Calculated properties

We ran WC on hexagonal RuIr (P6̄m2) ((101̄0)-plane biaxial strain: +1%, cell clamped out of plane) and found that its electronic density of states near the Fermi level (within about 0.2 eV) is 0.901 states/eV per atom and its Fermi velocity averaged over the Fermi surface is 5.461 10⁵ m/s.
We ran PW91 on hexagonal Co₃Au₃Sn₂ (P6̄m2) (biaxially strained by +1.5% in the (0001) plane) and found that its electronic density of states near the Fermi level (within about 0.2 eV) is 1.025 states/eV per atom, its spin polarization ratio near the Fermi energy is -56.25 % and its largest atomic spin magnetic moment is 1.144 μ_B.